Relaxed structures from a DFT study of these cases:
- a regular As-As bond with added H near the interface of Al2O3 on As-terminated In0.5Ga0.5As(001)
- a regular As-As bond near the interface of Al2O3 on As-terminated In0.5Ga0.5As(001)

They can include metastable forms and reference structures, such as a clean host or a free molecule. Learned potentials proposed many of the starting structures, and made any amorphous part.

A periodic cell (Al58As56Ga24H5In24O81, net moment 1 μB), relaxed in HSE06:
248
Lattice="11.849 0 0 0 11.7451 0 -0.5169 -0.4714 31.2563" pbc="T T T"
As 7.963 2.154 0.208
As 4.091 4.654 0.187
As 7.804 7.218 0.202
As 10.517 10.68 0.259
As 1.403 1.137 0.378
As 10.672 4.848 0.399
H 5.184 5.69 0.377
As 0.642 6.562 0.504
As 3.517 9.321 0.633
In 5.86 8.659 1.529
In 5.756 2.907 1.649
Ga 8.822 0.028 1.686
In 11.735 2.879 1.739
In 11.565 8.784 1.739
Ga 2.792 11.378 1.745
Ga 2.622 5.762 1.868
Ga 8.96 5.815 1.888
As 4.177 1.314 3.057
As 7.394 10.197 3.052
As 10.123 1.44 3.233
As 7.378 4.346 3.17
As 4.223 7.198 3.17
As 1.474 4.19 3.343
As 1.388 10.082 3.306
As 10.127 7.339 3.38
In 5.798 11.63 4.574
Ga 2.887 2.739 4.703
Ga 8.712 2.866 4.674
In 5.743 5.737 4.7
In 11.721 5.76 4.728
Ga 2.86 8.652 4.675
Ga 8.682 8.778 4.704
In 11.669 11.626 4.7
As 7.358 1.348 6.108
As 7.323 7.263 6.141
As 4.208 10.181 6.106
As 1.462 1.322 6.154
As 4.209 4.223 6.179
As 10.077 4.314 6.163
As 1.481 7.219 6.169
As 10.073 10.185 6.185
Ga 8.716 -0.092 7.615
In 11.703 2.822 7.595
Ga 2.813 5.718 7.605
Ga 8.705 5.801 7.61
In 5.755 8.72 7.636
In 11.696 8.685 7.621
Ga 2.83 11.603 7.616
In 5.799 2.779 7.655
As 4.186 1.319 9.114
As 10.101 1.356 9.062
As 1.434 4.288 9.081
As 7.359 4.315 9.092
As 4.165 7.197 9.061
As 10.08 7.235 9.1
As 1.45 10.151 9.091
As 7.362 10.19 9.096
In -0.157 -0.111 10.542
Ga 2.807 2.82 10.538
Ga 8.75 2.838 10.518
Ga 2.798 8.636 10.54
In 5.79 -0.122 10.614
In 11.65 5.724 10.554
In 5.727 5.752 10.573
Ga 8.722 8.728 10.571
As 1.407 1.4 11.998
As 7.392 1.425 12.025
As 1.389 7.189 12.008
As 7.323 7.241 12.011
As 4.21 10.064 11.996
As 10.114 10.189 12.046
As 10.102 4.225 12.052
As 4.154 4.26 12.061
Ga 2.817 -0.142 13.306
Ga 8.674 5.724 13.407
Ga 8.787 -0.003 13.486
Ga 2.696 5.688 13.488
In -0.164 8.671 13.512
In -0.148 2.805 13.605
In 5.815 2.854 13.56
In 5.772 8.651 13.601
As 4.159 1.264 14.797
As 1.45 10.264 14.822
As 4.032 7.132 14.943
As 9.993 7.156 14.872
As 7.427 10.284 14.892
As 1.399 4.266 15.144
As 7.331 4.433 15.062
As 10.15 1.357 15.152
Ga 8.804 8.796 16.312
Ga 2.868 8.874 16.283
In 5.644 -0.188 16.369
Ga 2.792 2.541 16.414
Ga 8.716 2.946 16.473
In 11.538 5.801 16.487
In -0.065 -0.217 16.609
In 5.531 5.73 16.583
As 0.758 7.995 17.493
As 6.594 7.986 17.511
H 8.444 0.337 17.733
As 2.143 0.588 17.79
As 7.334 1.372 17.762
As 4.578 3.519 17.765
As 10.662 9.486 17.916
As 4.699 9.615 17.865
As 9.998 4.515 18.242
H 1.083 7.703 18.943
Al 3.01 3.951 19.445
O 9.595 -0.248 19.748
O 1.408 4.659 19.752
O 6.879 5.902 19.828
Al -0.164 3.739 19.863
Al 6.914 7.845 19.909
O -0.007 1.951 19.97
Al 8.634 5.714 19.974
Al 1.569 1.046 20.089
Al 7.466 1.739 20.192
O 6.937 9.613 20.202
O 4.511 0.352 20.322
O 8.774 7.485 20.404
Al 10.399 1.038 20.507
O 9.136 2.327 20.522
Al 8.324 10.669 20.527
O 3.82 5.165 20.564
Al 5.617 10.819 20.618
O 2.746 2.5 20.668
O 6.099 2.789 20.708
Al 4.502 1.963 20.762
O 7.116 0.165 20.944
Al 5.475 5.747 20.877
Al 2.127 5.841 21.042
O 5.447 7.512 21.086
O 1.127 -0.13 21.288
O 2.627 7.522 21.404
O 11.144 3.868 21.582
O 8.744 4.956 21.599
O 0.387 6.386 21.595
Al 9.831 8.245 21.669
O -0.322 8.884 21.856
O 9.124 9.871 21.888
Al 9.339 3.32 22.009
Al 4.136 8.317 22.006
O 4.725 10.034 22.014
O 10.501 0.719 22.282
O 6.246 5.123 22.401
Al 1.074 7.847 22.389
Al 0.628 10.397 22.378
O 4.417 2.655 22.497
Al 6.184 3.322 22.458
O 1.985 4.761 22.495
O 7.798 2.544 22.642
Al 0.187 4.984 22.624
Al 2.71 3.192 22.713
Al 7.929 5.887 22.919
O 9.263 7.167 22.995
O 1.909 9.391 23.041
Al 9.72 10.828 23.246
Al 11.419 1.826 23.324
O 1.238 2.423 23.287
Al 4.781 10.974 23.579
O 5.884 0.745 23.743
O 10.108 2.981 23.658
O 4.093 7.719 23.709
O 11.398 10.717 23.843
O 8.457 0.01 24.025
Al 7.467 1.474 24.012
O 3.531 0.509 24.114
O 1.234 7.275 24.081
O 7.076 7.024 24.243
O 6.123 3.147 24.308
O 11.433 5.163 24.309
Al 4.629 1.94 24.419
O 8.326 4.845 24.378
O 6.111 10.009 24.379
O 9.023 9.432 24.529
O 3.216 3.294 24.596
Al 8.786 7.71 24.633
Al 2.568 8.552 24.56
Al 5.374 7.169 24.774
Al 9.963 4.258 24.886
O 3.741 9.964 24.85
O -0.012 1.387 24.995
Al 7.688 10.442 24.976
Al 6.678 4.64 25.086
Al 1.53 2.392 25.185
O 5.099 5.464 25.245
Al 0.82 6.059 25.316
Al -0.133 -0.285 25.417
Al 3.011 -0.297 25.67
O 7.893 1.651 25.804
Al 3.589 4.606 25.79
O 2.48 5.902 25.935
O 9.542 7.007 25.989
Al 5.292 9.834 25.993
O 1.345 10.755 25.993
O 4.929 1.981 26.243
O 0.984 3.699 26.205
O 2.456 1.308 26.267
O 5.291 8.076 26.295
O 2.204 8.43 26.314
O 9.863 3.428 26.436
O 10.344 0.046 26.513
Al 9.509 1.646 26.622
O 7.077 10.212 26.608
Al 6.547 2.339 26.732
O 6.819 4.095 26.728
O 0.294 6.695 26.893
O 4.404 11.116 26.867
Al 10.602 7.535 27.249
O 11.14 9.243 27.3
O 3.485 3.854 27.435
Al 1.127 9.536 27.357
Al 3.502 2.042 27.511
Al 2.142 6.97 27.472
Al 1.107 3.67 27.946
Al 5.201 7.602 28.026
Al 10.601 10.809 28.038
Al 9.691 3.704 28.287
Al 6.754 4.838 28.326
O 3.827 6.518 28.251
O 6.593 6.569 28.349
Al 7.642 10.017 28.287
O 9.362 1.942 28.38
O 6.873 2.016 28.392
O 8.345 8.479 28.505
O 0.43 11.125 28.462
O 1.834 2.129 28.583
O 8.985 11.145 28.647
Al 4.74 11.232 28.629
O 11.354 4.099 28.662
O 8.461 4.899 28.736
O 1.674 5.293 28.689
O 1.782 8.438 28.661
O 10.329 6.744 28.832
O 4.704 9.144 28.756
O 4.433 1.346 28.891
Al 3.612 4.879 28.966
O 6.507 11.183 29.026
Al 8.426 6.837 29.096
Al 7.967 0.818 29.196
O 5.406 4.095 29.181
O 2.974 11.028 29.169
Al 1.58 0.462 29.291
Al -0.095 5.716 29.361
Al 3.076 9.263 29.575
Al 5.667 2.362 29.681
H 9.015 9.276 30.826
H 6.408 5.6 31.005

A periodic cell (Al58As56Ga24H5In24O81, charge -1), relaxed in HSE06:
248
Lattice="11.849 0 0 0 11.7451 0 -0.5169 -0.4714 31.2563" pbc="T T T"
As 7.925 2.139 0.218
As 4.087 4.637 0.202
As 7.801 7.204 0.207
As 10.408 10.568 0.162
H 5.138 5.739 0.339
As 1.956 1.606 0.365
As 10.695 4.847 0.409
As 0.659 6.567 0.52
As 3.529 9.379 0.645
In 5.864 8.676 1.524
In -0.001 2.797 1.601
Ga 8.86 0.008 1.689
In 5.722 2.905 1.666
In 11.571 8.808 1.727
Ga 2.775 11.495 1.659
Ga 2.621 5.727 1.889
Ga 8.98 5.812 1.892
As 4.215 1.303 3.122
As 7.408 10.199 3.066
As 10.171 1.469 3.18
As 7.386 4.346 3.162
As 4.227 7.203 3.158
As 1.442 4.168 3.345
As 1.415 10.133 3.25
As 10.148 7.347 3.379
Ga 8.746 2.872 4.639
Ga 2.864 8.683 4.635
In 5.841 11.648 4.604
Ga 2.907 2.759 4.694
In 5.758 5.749 4.685
In 11.742 5.767 4.723
Ga 8.7 8.783 4.699
In 11.683 11.643 4.662
As 1.475 1.328 6.146
As 7.409 1.364 6.119
As 7.339 7.267 6.142
As 4.221 10.186 6.104
As 4.224 4.244 6.182
As 10.091 4.322 6.158
As 1.501 7.243 6.156
As 10.096 10.202 6.175
Ga 8.748 -0.083 7.617
In 5.818 2.789 7.637
In 11.718 2.827 7.58
Ga 2.83 5.74 7.594
Ga 8.717 5.802 7.602
In 5.764 8.723 7.627
In 11.712 8.697 7.605
Ga 2.839 11.609 7.603
As 4.199 1.329 9.105
As 10.124 1.367 9.072
As 1.446 4.3 9.072
As 7.371 4.319 9.095
As 4.178 7.207 9.069
As 10.093 7.245 9.093
As 1.462 10.158 9.092
As 7.377 10.197 9.091
In -0.141 -0.107 10.542
Ga 2.818 2.829 10.526
Ga 8.761 2.843 10.518
In 11.66 5.729 10.542
Ga 2.808 8.644 10.537
In 5.8 -0.115 10.601
In 5.738 5.754 10.57
Ga 8.732 8.732 10.563
As 1.42 1.409 11.999
As 7.399 1.427 12.026
As 1.395 7.192 12.008
As 7.333 7.245 12.011
As 4.22 10.075 11.995
As 10.123 10.194 12.047
As 10.111 4.234 12.053
As 4.161 4.265 12.063
Ga 2.826 -0.135 13.305
Ga 8.68 5.728 13.409
Ga 8.793 -0.001 13.485
Ga 2.7 5.692 13.486
In -0.159 8.672 13.508
In -0.143 2.809 13.602
In 5.818 2.855 13.557
In 5.778 8.656 13.594
As 4.162 1.268 14.804
As 1.456 10.266 14.821
As 4.037 7.138 14.942
As 9.997 7.159 14.878
As 7.433 10.286 14.895
As 1.402 4.268 15.148
As 7.333 4.434 15.064
As 10.152 1.363 15.153
Ga 8.808 8.799 16.317
Ga 2.871 8.876 16.283
In 5.649 -0.187 16.37
Ga 2.792 2.542 16.419
Ga 8.715 2.948 16.477
In 11.537 5.799 16.493
In -0.063 -0.216 16.604
In 5.531 5.731 16.581
As 0.761 7.995 17.495
As 6.595 7.985 17.517
H 8.442 0.34 17.741
As 2.137 0.589 17.797
As 7.331 1.374 17.769
As 4.571 3.526 17.77
As 10.668 9.489 17.92
As 4.703 9.617 17.868
As 9.99 4.515 18.248
H 1.088 7.71 18.947
Al 2.995 3.943 19.45
O 9.577 -0.258 19.758
O 1.392 4.651 19.753
O 6.865 5.896 19.832
Al -0.178 3.728 19.868
Al 6.9 7.837 19.917
O -0.022 1.939 19.977
Al 8.621 5.708 19.985
Al 1.555 1.033 20.098
Al 7.45 1.733 20.202
O 6.923 9.602 20.216
O 4.491 0.341 20.326
O 8.76 7.479 20.413
Al 10.383 1.028 20.516
O 9.122 2.319 20.525
Al 8.307 10.662 20.543
O 3.802 5.16 20.569
Al 5.597 10.806 20.62
O 2.73 2.49 20.664
O 6.079 2.78 20.71
Al 4.483 1.951 20.772
O 7.095 0.157 20.944
Al 5.459 5.738 20.88
Al 2.106 5.835 21.045
O 5.428 7.503 21.087
O 1.116 -0.147 21.296
O 2.606 7.515 21.411
O 11.123 3.865 21.582
O 8.725 4.949 21.609
O 0.366 6.382 21.594
Al 9.816 8.237 21.682
O -0.34 8.876 21.877
O 9.109 9.864 21.9
Al 9.321 3.311 22.014
Al 4.118 8.304 22.015
O 4.704 10.021 22.014
O 10.488 0.709 22.287
O 6.228 5.113 22.401
Al 1.055 7.833 22.41
Al 0.613 10.389 22.4
O 4.398 2.647 22.497
Al 6.165 3.313 22.462
O 1.959 4.752 22.493
O 7.778 2.529 22.639
Al 0.161 4.983 22.626
Al 2.693 3.191 22.728
Al 7.91 5.881 22.932
O 9.254 7.157 23.004
O 1.883 9.372 23.064
Al 11.397 1.814 23.337
O 1.218 2.414 23.288
Al 9.703 10.812 23.269
Al 4.761 10.957 23.583
O 5.865 0.731 23.745
O 10.085 2.97 23.658
O 4.078 7.701 23.712
O 11.383 10.723 23.864
O 8.436 0.004 24.03
Al 7.443 1.468 24.023
O 3.513 0.491 24.099
O 1.223 7.236 24.091
O 7.066 7.031 24.232
O 6.11 3.129 24.305
O 11.402 5.151 24.304
Al 4.607 1.923 24.426
O 8.304 4.834 24.387
O 6.091 9.993 24.377
O 9.006 9.43 24.533
O 3.202 3.3 24.588
Al 8.774 7.706 24.641
Al 2.547 8.526 24.582
Al 5.365 7.157 24.775
Al 9.942 4.241 24.895
O 3.719 9.947 24.85
O -0.035 1.394 25.011
Al 7.663 10.435 24.983
Al 6.665 4.608 25.103
Al 1.506 2.404 25.181
O 5.099 5.45 25.242
Al 0.816 5.999 25.333
Al -0.15 -0.28 25.448
Al 2.99 -0.306 25.666
O 7.863 1.634 25.818
Al 3.585 4.604 25.797
O 2.491 5.914 25.937
O 9.527 7.003 25.996
Al 5.269 9.819 25.997
O 1.327 10.761 26.017
O 2.445 1.316 26.226
O 4.903 1.978 26.24
O 0.969 3.753 26.168
O 5.273 8.059 26.293
O 2.179 8.434 26.333
O 9.84 3.408 26.442
O 10.326 0.038 26.537
O 7.048 10.198 26.607
Al 9.476 1.628 26.65
O 6.799 4.071 26.743
Al 6.516 2.316 26.754
O 0.281 6.674 26.886
O 4.391 11.119 26.85
Al 10.598 7.521 27.254
O 11.123 9.233 27.316
O 3.466 3.851 27.431
Al 1.11 9.55 27.396
Al 3.454 2.037 27.513
Al 2.117 6.966 27.485
Al 1.083 3.679 27.927
Al 5.179 7.584 28.028
Al 10.57 10.788 28.08
Al 9.668 3.694 28.304
Al 6.731 4.822 28.342
O 3.806 6.505 28.261
O 6.569 6.553 28.348
Al 7.602 10.005 28.292
O 9.327 1.939 28.4
O 6.836 1.999 28.41
O 1.79 2.123 28.506
O 8.31 8.468 28.5
O 0.397 11.116 28.494
O 11.332 4.095 28.647
O 8.935 11.147 28.628
Al 4.7 11.228 28.621
O 8.44 4.891 28.74
O 1.652 5.286 28.69
O 1.757 8.419 28.679
O 4.682 9.13 28.738
O 10.312 6.736 28.837
O 4.395 1.338 28.882
Al 3.586 4.866 28.979
O 6.464 11.168 29.029
Al 8.408 6.832 29.104
O 2.934 11.001 29.114
Al 7.923 0.804 29.219
O 5.377 4.081 29.184
Al 1.546 0.468 29.334
Al -0.125 5.696 29.394
Al 3.059 9.254 29.578
Al 5.622 2.347 29.7
H 6.394 5.584 31.033
H 8.794 9.116 31.027

A periodic cell (Al58As56Ga24H5In24O81, net moment 1 μB), relaxed in HSE06:
248
Lattice="11.849 0 0 0 11.7451 0 -0.5169 -0.4714 31.2563" pbc="T T T"
As 4.036 4.726 0.109
H 0.267 11.669 0.172
As 8.154 7.654 0.286
As 1.308 1.009 0.358
As 8.464 1.814 0.383
As 10.619 4.735 0.39
H 5.247 5.602 0.375
As 0.618 6.41 0.47
As 3.531 9.317 0.607
As 9.671 9.553 0.667
In 6.004 2.718 1.291
In 5.851 8.649 1.554
Ga 2.883 11.391 1.745
In 11.651 2.764 1.757
Ga 2.625 5.7 1.842
Ga 8.692 11.582 1.803
Ga 9.012 5.83 1.891
In 11.749 8.494 1.901
As 4.313 1.326 2.95
As 7.387 4.255 3.022
As 4.227 7.131 3.156
As 7.313 10.086 3.229
As 10.172 1.219 3.281
As 1.475 4.092 3.295
As 1.445 10.067 3.294
As 10.18 7.192 3.52
Ga 2.95 2.678 4.627
Ga 8.724 2.771 4.587
In 5.778 5.618 4.618
In 5.734 11.62 4.632
Ga 2.88 8.584 4.671
In -0.071 5.588 4.806
Ga 8.701 8.667 4.781
In 11.729 11.521 4.797
As 1.543 1.267 6.146
As 7.37 1.306 6.101
As 4.233 4.161 6.147
As 7.316 7.135 6.141
As 4.193 10.113 6.133
As 10.069 4.172 6.165
As 1.505 7.148 6.173
As 10.092 10.093 6.233
In -0.117 2.722 7.591
In 5.808 2.726 7.65
Ga 2.847 5.653 7.597
Ga 8.716 5.697 7.607
In 5.769 8.636 7.624
Ga 2.845 11.542 7.647
Ga 8.724 11.6 7.615
In 11.718 8.591 7.651
As 4.205 1.265 9.126
As 10.116 1.286 9.071
As 1.448 4.225 9.065
As 7.363 4.246 9.105
As 4.178 7.135 9.068
As 10.082 7.147 9.102
As 1.455 10.089 9.107
As 7.366 10.125 9.083
Ga 2.816 2.767 10.538
Ga 8.763 2.776 10.521
Ga 2.81 8.578 10.547
In 5.739 5.695 10.582
In 11.667 5.653 10.554
Ga 8.728 8.665 10.562
In -0.152 11.567 10.558
In 5.805 11.561 10.616
As 1.409 1.352 11.998
As 7.399 1.37 12.026
As 1.392 7.134 12.009
As 7.327 7.195 12.013
As 4.215 10.016 12.001
As 10.109 10.13 12.049
As 4.155 4.211 12.064
As 10.107 4.171 12.056
Ga 2.821 -0.185 13.306
Ga 8.68 5.68 13.406
Ga 8.791 -0.049 13.49
Ga 2.699 5.641 13.493
In -0.16 8.623 13.51
In -0.144 2.757 13.611
In 5.819 2.808 13.557
In 5.776 8.607 13.607
As 4.154 1.231 14.798
As 1.443 10.229 14.819
As 4.029 7.093 14.946
As 9.99 7.119 14.872
As 7.426 10.249 14.895
As 1.395 4.229 15.15
As 7.325 4.399 15.057
As 10.145 1.321 15.159
Ga 2.862 8.842 16.276
Ga 8.802 8.763 16.312
In 5.64 -0.218 16.365
Ga 2.785 2.506 16.418
Ga 8.709 2.921 16.472
In 11.533 5.772 16.489
In -0.068 -0.249 16.613
In 5.532 5.7 16.589
As 0.753 7.968 17.494
As 6.584 7.968 17.507
H 8.428 0.322 17.745
As 2.134 0.561 17.798
As 7.318 1.356 17.761
As 4.561 3.496 17.776
As 10.656 9.457 17.917
As 4.683 9.592 17.857
As 9.97 4.522 18.247
H 1.078 7.677 18.945
Al 2.988 3.974 19.437
O 9.585 -0.224 19.742
O 1.387 4.68 19.743
O 6.863 5.923 19.831
Al -0.186 3.762 19.86
Al 6.899 7.869 19.906
O -0.026 1.975 19.957
Al 8.617 5.738 19.983
Al 1.546 1.066 20.083
Al 7.446 1.759 20.186
O 6.921 9.641 20.188
O 4.506 0.381 20.312
O 8.753 7.514 20.403
Al 10.378 1.07 20.5
O 9.108 2.355 20.522
O 3.8 5.194 20.546
Al 8.31 10.696 20.517
Al 5.607 10.848 20.621
Al 4.488 1.996 20.741
O 2.723 2.523 20.662
O 6.09 2.818 20.701
O 7.104 0.188 20.95
Al 5.454 5.776 20.872
Al 2.11 5.87 21.029
O 5.43 7.541 21.079
O 1.098 -0.099 21.287
O 2.612 7.55 21.397
O 11.126 3.88 21.585
O 8.723 4.986 21.613
O 0.37 6.412 21.576
Al 9.808 8.281 21.668
O -0.341 8.911 21.845
O 9.105 9.912 21.888
Al 9.306 3.343 22.015
Al 4.121 8.346 22
O 4.707 10.065 22.011
O 10.473 0.768 22.279
O 6.216 5.153 22.397
Al 1.054 7.875 22.373
Al 0.602 10.423 22.371
O 4.403 2.685 22.482
Al 6.161 3.353 22.452
O 1.969 4.792 22.483
Al 0.168 5.015 22.61
O 7.771 2.574 22.657
Al 2.698 3.222 22.691
Al 7.894 5.923 22.928
O 9.246 7.201 22.989
O 1.888 9.421 23.029
Al 9.689 10.894 23.237
Al 11.397 1.883 23.309
O 1.222 2.466 23.273
Al 4.757 11.01 23.576
O 10.076 3.023 23.665
O 4.078 7.746 23.706
O 5.857 0.772 23.769
O 11.37 10.755 23.829
O 8.44 0.084 24.045
O 3.506 0.551 24.111
Al 7.418 1.536 24.055
O 1.217 7.301 24.061
O 7.056 7.094 24.207
O 6.099 3.167 24.303
O 11.403 5.203 24.288
Al 4.611 1.976 24.442
O 8.282 4.883 24.395
O 6.091 10.042 24.367
Al 2.55 8.579 24.541
O 8.996 9.49 24.519
O 3.207 3.333 24.592
Al 8.755 7.767 24.611
Al 5.367 7.199 24.768
O 3.717 9.999 24.838
Al 9.933 4.31 24.882
O -0.028 1.435 24.977
Al 7.661 10.5 24.964
Al 6.658 4.62 25.127
Al 1.51 2.44 25.163
O 5.104 5.493 25.268
Al 0.799 6.081 25.293
Al -0.157 -0.235 25.39
Al 2.985 -0.258 25.659
Al 3.569 4.65 25.787
O 7.815 1.671 25.878
O 2.466 5.953 25.908
O 9.505 7.042 25.961
Al 5.273 9.873 25.979
O 1.315 10.81 25.987
O 0.954 3.76 26.169
O 2.429 1.355 26.25
O 4.914 2.044 26.28
O 5.293 8.115 26.288
O 2.176 8.48 26.293
O 9.824 3.473 26.43
O 10.306 0.101 26.477
Al 9.462 1.696 26.614
O 7.055 10.278 26.596
O 6.806 4.099 26.776
O 4.384 11.16 26.847
Al 6.51 2.345 26.89
O 0.263 6.744 26.852
Al 10.569 7.581 27.208
O 11.113 9.287 27.248
Al 1.098 9.578 27.332
O 3.406 3.909 27.437
Al 2.11 7.021 27.44
Al 3.45 2.097 27.499
Al 1.089 3.729 27.913
Al 5.186 7.656 28.021
Al 10.569 10.851 27.966
O 3.794 6.596 28.211
Al 9.658 3.746 28.293
Al 7.63 10.072 28.265
O 9.306 1.983 28.364
Al 6.725 4.889 28.351
O 6.566 6.623 28.408
O 8.334 8.524 28.431
O 0.378 11.159 28.455
O 6.818 2.112 28.6
O 1.776 2.169 28.569
O 11.327 4.149 28.632
O 1.627 5.38 28.639
O 1.746 8.487 28.642
Al 4.715 11.278 28.608
O 4.688 9.206 28.736
O 9.002 11.154 28.684
O 8.437 4.957 28.757
O 10.317 6.804 28.803
O 4.369 1.384 28.858
Al 3.562 4.981 28.962
O 6.495 11.245 29.004
Al 8.409 6.899 29.085
O 2.939 11.063 29.142
O 5.331 4.201 29.155
Al 1.545 0.497 29.264
Al 7.968 0.843 29.267
Al -0.114 5.773 29.307
Al 3.054 9.3 29.55
Al 5.457 2.481 29.76
H 9.51 9.365 30.487
